PBE0-D3(BJ)//ωB97X-D3(BJ) gives the gas-phase abstraction Rh(EtCp)(cod) + CH3 → Rh(cyclo[C(CHCH3)CHCHCHCH])(cod) + CH4 (cod: 1,5-cyclooctadiene) (remark: the same calculation in ωB97M-V missed its lab check on activation energies) a Δ‡H at 298 K (doublet PES, referenced to separated reactants) of 22.6 kJ mol⁻¹.

PW6B95-D3(BJ)//ωB97X-D3(BJ) predicts that the gas-phase ligand exchange WOCl4 + GeH4 → WH(O)Cl3 + GeH3Cl (remark: not checked against measurements; part of the path wasn't followed, so the barrier may be higher) has a H(TS) − H(separated reactants) at 298 K on the singlet (S = 0) surface of 86.2 kJ mol⁻¹.

PW6B95-D3(BJ)//ωB97X-D3(BJ) gives the gas-phase conversion of VCl4 to V(SiHCl2)Cl3 via silylation by SiH2Cl2 with release of HCl (remark: not checked against measurements; spin-contaminated) a Δ‡H at 298 K (doublet PES, referenced to separated reactants) of 149.4 kJ mol⁻¹.

PW6B95-D3(BJ)//ωB97X-D3(BJ) gives the gas-phase reaction Nb((CH3)3CN)(N(CH3)2)3 + N2H4 → Nb((CH3)3CNH)(N(CH3)2)3(NH2NH) (remark: not checked against measurements) a H(TS) − H(separated reactants) at 298 K on the singlet (S = 0) surface of 75.6 kJ mol⁻¹.

PW6B95-D3(BJ)//ωB97X-D3(BJ) gives the gas-phase protolysis WF6 + PH3 → W(PH2)F5 + HF (remark: the same calculation in ωB97M-V missed its lab check on activation energies) a H(TS) − H(separated reactants) at 298 K on the singlet (S = 0) surface of 161.3 kJ mol⁻¹.

r²SCAN-D4//ωB97X-D3(BJ) predicts that the gas-phase formation of Al(CH3CH2O)(CH3)2 and CH4 from Al(CH3)3 and CH3CH2OH by protonolysis (remark: the same calculation in ωB97M-V missed its lab check on activation energies) has a H(TS) − H(separated reactants) at 298 K on the singlet (S = 0) surface of -41.5 kJ mol⁻¹.

r²SCAN-D4//ωB97X-D3(BJ) predicts that the gas-phase protolysis SiHI2CH3 + HI → SiHI3 + CH4 (remark: the same calculation in ωB97M-V missed its lab check on activation energies) has a H(TS) − H(separated reactants) at 298 K on the singlet (S = 0) surface of 170.7 kJ mol⁻¹.

PW6B95-D3(BJ)//ωB97X-D3(BJ) predicts that the gas-phase ligand exchange RuHCl3 + SiH4 → RuH2Cl2 + SiH3Cl (remark: not checked against measurements; a ground state's spin is unsure; spin-contaminated) has a H(TS) − H(separated reactants) at 298 K on the singlet (S = 0) surface of 4.1 kJ mol⁻¹.

r²SCAN-D4//ωB97X-D3(BJ) predicts that the gas-phase abstraction Ga(C2H5)3 + CH3 → Ga(CH3CH)(C2H5)2 + CH4 (remark: the same calculation in ωB97M-V missed its lab check on activation energies) has a Δ‡H at 298 K (doublet PES, referenced to separated reactants) of 21.7 kJ mol⁻¹.

PW6B95-D3(BJ)//ωB97X-D3(BJ) gives the reaction ReCl5(g) + SiH3N(CH3)2(g) → Re(N(CH3)2)Cl4(g) + SiH3Cl(g) (ligand exchange) (remark: not checked against measurements; strong spin-orbit coupling is left out) a H(TS) − H(separated reactants) at 298 K on the triplet (S = 1) surface of -13.6 kJ mol⁻¹.

PBE0-D3(BJ)//ωB97X-D3(BJ) gives the gas-phase silylation Sn(CH3)4 + Si2H6 → Sn(SiH3)(CH3)3 + SiH3CH3 (remark: not checked against measurements) a H(TS) − H(separated reactants) at 298 K on the singlet (S = 0) surface of 252.0 kJ mol⁻¹.

ωB97M-V//ωB97X-D3(BJ) predicts that the gas-phase protolysis Rh(C2H4)2(acac) + PH3 → Rh(C2H4)2(PH2) + Hacac (Hacac: acetylacetone (enol), acac: acetylacetonate) (remark: this method missed its lab check on activation energies; the saddle lies below the separated products) has a H(TS) − H(separated reactants) at 298 K on the singlet (S = 0) surface of 85.3 kJ mol⁻¹.

r²SCAN-D4//ωB97X-D3(BJ) gives the gas-phase oxidative addition Rh(C2H4)2(acac) + Si2H6 → Rh(C2H4)2(SiH3)2(acac) (acac: acetylacetonate) (remark: the same calculation in ωB97M-V missed its lab check on activation energies) a H(TS) − H(separated reactants) at 298 K on the singlet (S = 0) surface of 48.3 kJ mol⁻¹.

r²SCAN-D4//ωB97X-D3(BJ) gives the gas-phase formation of SiI2(OCH3)2 and CH3OH from SiI(OCH3)3 and HI by protonolysis (remark: the same calculation in ωB97M-V missed its lab check on activation energies) a H(TS) − H(separated reactants) at 298 K on the singlet (S = 0) surface of 76.7 kJ mol⁻¹.

r²SCAN-D4//ωB97X-D3(BJ) gives the gas-phase ligand exchange Al(CH3)2Cl + SiCl(CH3)3 → Al(CH3)Cl2 + Si(CH3)4 (remark: not checked against measurements) a H(TS) − H(separated reactants) at 298 K on the singlet (S = 0) surface of 77.9 kJ mol⁻¹.

r²SCAN-D4//ωB97X-D3(BJ) predicts that the gas-phase formation of Rh(NH2)3F3 and HF from Rh(NH2)2F4 and NH3 by protonolysis (remark: the same calculation in ωB97M-V missed its lab check on activation energies; spin-contaminated; part of the path wasn't followed, so the barrier may be higher) has a Δ‡H at 298 K (doublet PES, referenced to separated reactants) of 95.0 kJ mol⁻¹.

CCSD(T)//PBE0-D3(BJ) predicts that the gas-phase reaction RhHF2 → RhF + HF (remark: not checked against measurements; a large T1 diagnostic; the program warned about an electronic state) has an enthalpy of activation at 298 K (one step) of 80.2 kJ mol⁻¹.

PW6B95-D3(BJ)//ωB97X-D3(BJ) predicts that the gas-phase reaction Hf(CH3CH(CH3)O)4 + SiH3NHSiH3 → Hf(CH3CH(CH3)O)3(N(SiH3)2) + CH3CH(CH3)OH (second reactant: a molecular model of an imide bridge; surface modeled: silicon nitride) (remark: not checked against measurements; the saddle lies below the separated products) has a H(TS) − H(separated reactants) at 298 K on the singlet (S = 0) surface of -2.6 kJ mol⁻¹.

PBE0-D3(BJ)//ωB97X-D3(BJ) predicts that the gas-phase formation of WOFI3 and HF from WOF2I2 and HI by protonolysis (remark: the same calculation in ωB97M-V missed its lab check on activation energies) has a H(TS) − H(separated reactants) at 298 K on the singlet (S = 0) surface of 57.9 kJ mol⁻¹.

r²SCAN-D4//ωB97X-D3(BJ) gives the gas-phase formation of Nb(PH2)F4 and HF from NbF5 and PH3 by protonolysis (remark: the same calculation in ωB97M-V missed its lab check on activation energies; the saddle lies below the separated products) a H(TS) − H(separated reactants) at 298 K on the singlet (S = 0) surface of 105.0 kJ mol⁻¹.

ωB97M-V//ωB97X-D3(BJ) predicts that the gas-phase protolysis Ni(EtCp)2 + N2H4 → Ni(NH2NH)(EtCp) + EtCpH (EtCpH: 1-ethylcyclopentadiene) (remark: this method missed its lab check on activation energies) has a H(TS) − H(separated reactants) at 298 K on the singlet (S = 0) surface of 130.6 kJ mol⁻¹.

ωB97M-V//ωB97X-D3(BJ) gives the oxidative addition of NH3 to Ir(hfac)(CO)2 in the gas phase, giving IrH(hfac)(NH2)(CO)2 (hfac: hexafluoroacetylacetonate) (remark: this method missed its lab check on activation energies) a H(TS) − H(separated reactants) at 298 K on the singlet (S = 0) surface of 137.1 kJ mol⁻¹.

PBE0-D3(BJ)//ωB97X-D3(BJ) predicts that the oxidative addition of HCl to Ir(hfac)(CO)2 in the gas phase, giving IrH(hfac)Cl(CO)2 (hfac: hexafluoroacetylacetonate) (remark: the same calculation in ωB97M-V missed its lab check on activation energies) has a H(TS) − H(separated reactants) at 298 K on the singlet (S = 0) surface of 71.1 kJ mol⁻¹.

r²SCAN-D4//ωB97X-D3(BJ) predicts that the exchange reaction ReF6(g) + Zn(C2H5)2(g) → Re(C2H5)F5(g) + Zn(C2H5)F(g) (remark: not checked against measurements; strong spin-orbit coupling is left out) has a Δ‡H at 298 K (doublet PES, referenced to separated reactants) of 23.7 kJ mol⁻¹.

CCSD(T)//ωB97X-D3(BJ) predicts that the gas-phase protolysis InCp + CH3C(O)OH → In(CH3C(O)O) + CpH (remark: the same calculation in ωB97M-V missed its lab check on activation energies; its basis overbinds saddles with such heavy atoms, so the barrier is probably too low) has a H(TS) − H(separated reactants) at 298 K on the singlet (S = 0) surface of 56.6 kJ mol⁻¹.

PBE0-D3(BJ)//ωB97X-D3(BJ) predicts that the gas-phase abstraction reaction of Cl atoms with Sn(CH3)4 to give Sn(CH2)(CH3)3 and HCl (remark: the same calculation in ωB97M-V missed its lab check on activation energies; the saddle lies below the separated products) has a Δ‡H at 298 K (doublet PES, referenced to separated reactants) of -36.1 kJ mol⁻¹.

ωB97M-V//ωB97X-D3(BJ) predicts that the gas-phase abstraction Rh(EtCp)(cod) + OH → Rh(cyclo[C(CHCH3)CHCHCHCH])(cod) + H2O (cod: 1,5-cyclooctadiene) (remark: this method missed its lab check on activation energies) has a Δ‡H at 298 K (doublet PES, referenced to separated reactants) of -27.2 kJ mol⁻¹.

PW6B95-D3(BJ)//ωB97X-D3(BJ) predicts that the gas-phase abstraction reaction of Cl atoms with B(CH3)3 to give B(CH2)(CH3)2 and HCl (remark: the same calculation in ωB97M-V missed its lab check on activation energies; a lower saddle may exist) has a Δ‡H at 298 K (doublet PES, referenced to separated reactants) of -28.7 kJ mol⁻¹.

CCSD(T)//ωB97X-D3(BJ) predicts that the gas-phase protolysis SiH3N(CH3)2 + HN(CH3)2 → SiH2(N(CH3)2)2 + H2 (remark: the same calculation in ωB97M-V missed its lab check on activation energies) has a H(TS) − H(separated reactants) at 298 K on the singlet (S = 0) surface of 122.9 kJ mol⁻¹.

PW6B95-D3(BJ)//ωB97X-D3(BJ) gives the gas-phase ligand exchange SiH2ClCH3 + AlH3 → SiH3Cl + AlH2(CH3) (remark: not checked against measurements) a H(TS) − H(separated reactants) at 298 K on the singlet (S = 0) surface of 66.3 kJ mol⁻¹.

PBE0-D3(BJ)//ωB97X-D3(BJ) predicts that the exchange reaction SnH3Cl(g) + BH3(g) → SnH4(g) + BH2Cl(g) (remark: not checked against measurements) has a H(TS) − H(separated reactants) at 298 K on the singlet (S = 0) surface of -11.2 kJ mol⁻¹.

ωB97M-V//ωB97X-D3(BJ) gives the protonolysis reaction RhCl3 + (CH3)3CNH2 → Rh((CH3)3CNH)Cl2 + HCl in the gas phase (remark: this method missed its lab check on activation energies; a ground state's spin is unsure) a H(TS) − H(separated reactants) at 298 K on the triplet (S = 1) surface of -3.6 kJ mol⁻¹.